Calculated properties

Mg2SrCs2S4 (C2/m), under biaxial strain of +1.6% in the (001) plane by HSE06 -> lowest Γ-point phonon frequency excluding acoustic modes (imaginary reported as negative) 33.89 cm⁻¹